Simulation summary

Q: What does r2SCAN-D4//ωB97X-D3(BJ) give for the reaction HfCl3(NCO)(g) + e⁻ → HfCl3(g) + NCO⁻(g) (remark: not checked against measurements)?
A: The thermochemical threshold at 0 K is 2.02 eV.

Task: estimate the ωB97M-V//ωB97X-D3(BJ) result for the SbOBr⁺ + Br + 2e⁻ channel in electron ionization of gaseous SbOBr2 (remark: not checked against measurements).
Answer: thermochemical threshold at 0 K 10.92 eV

Q: What does r2SCAN-D4//ωB97X-D3(BJ) give for the gas-phase dissociative ionization e⁻ + GeMe3(OiPr) → GeMe3 + OiPr⁺ (rearranged) + 2 e⁻ (remark: not checked against measurements)?
A: The thermochemical threshold at 0 K is 9.50 eV.

Task: estimate the CCSD(T)//ωB97X-D3(BJ) result for the gas-phase ion-pair formation e⁻ + MeC≡CMe → CH3CC⁻ + CH3⁺ + e⁻ (parent molecule: 2-butyne) (remark: not checked against measurements).
Answer: thermochemical threshold at 0 K 12.40 eV

Task: estimate the B2GP-PLYP-D3(BJ)//ωB97X-D3(BJ) result for the gas-phase dissociative ionization e⁻ + InMe2(nBu) → InMe(nBu) + CH3⁺ + 2 e⁻ (remark: not checked against measurements).
Answer: thermochemical threshold at 0 K 12.42 eV

Q: What does PBE0-D3(BJ)//ωB97X-D3(BJ) give for the electron-induced dipolar dissociation of gaseous SiClI into I⁻ and SiCl⁺ (remark: not checked against measurements)?
A: The thermochemical threshold at 0 K is 7.46 eV.

Q: What does PBE0-D3(BJ)//ωB97X-D3(BJ) give for the gas-phase ion-pair formation e⁻ + ZnMe(nBu) → ZnMe⁻ + nBu⁺ (rearranged) + e⁻ (remark: not checked against measurements)?
A: The thermochemical threshold at 0 K is 9.08 eV.

Task: estimate the r2SCAN-D4//ωB97X-D3(BJ) result for the gas-phase reaction e + P(SH)3 → SH⁺ + P(SH)2 + 2e (remark: not checked against measurements).
Answer: thermochemical threshold at 0 K 12.84 eV

Task: estimate the ωB97M-V//ωB97X-D3(BJ) result for the gas-phase dissociative ionization e⁻ + Ta(OEt)3 → Ta(OEt)2⁺ + OEt + 2 e⁻ (remark: not checked against measurements; a ground state's spin is unsure; spin-contaminated; a structure keeps a stray imaginary mode).
Answer: thermochemical threshold at 0 K 11.24 eV

Task: estimate the r2SCAN-D4//ωB97X-D3(BJ) result for the gas-phase ion-pair formation e⁻ + GaH(OEt) → Ga(OEt)⁺ + H⁻ + e⁻ (remark: not checked against measurements).
Answer: thermochemical threshold at 0 K 9.31 eV

Task: estimate the B2GP-PLYP-D3(BJ)//ωB97X-D3(BJ) result for the gas-phase dissociative electron attachment e⁻ + SnMe3(SiCl3) → SnMe2(SiCl3) + CH3⁻ (remark: not checked against measurements).
Answer: thermochemical threshold at 0 K 2.91 eV

Task: estimate the CCSD(T)//ωB97X-D3(BJ) result for the process e⁻ + SiO(OH)2 → SiO(OH)⁻ + OH (DEA, gas phase) (remark: not checked against measurements).
Answer: thermochemical threshold at 0 K 2.83 eV

Task: estimate the PBE0-D3(BJ)//ωB97X-D3(BJ) result for the gas-phase dissociative ionization e⁻ + Rh(acac)3 → Rh(acac)2 + acac⁺ (rearranged) + 2 e⁻ (acac: acetylacetonato) (remark: not checked against measurements).
Answer: thermochemical threshold at 0 K 11.22 eV

Task: estimate the ωB97M-V//ωB97X-D3(BJ) result for the gas-phase dissociative ionization e⁻ + WCp2H2 → WCp2H⁺ + H + 2 e⁻ (remark: not checked against measurements).
Answer: thermochemical threshold at 0 K 8.93 eV

Q: What does r2SCAN-D4//ωB97X-D3(BJ) give for the gas-phase ion-pair formation e⁻ + AsH(tBu) → As(tBu)⁺ (rearranged) + H⁻ + e⁻ (remark: not checked against measurements)?
A: The thermochemical threshold at 0 K is 10.01 eV.

Q: What does r2SCAN-D4//ωB97X-D3(BJ) give for the gas-phase dissociative ionization e⁻ + TiH3Cl → TiH2Cl + H⁺ + 2 e⁻ (remark: not checked against measurements)?
A: The thermochemical threshold at 0 K is 16.02 eV.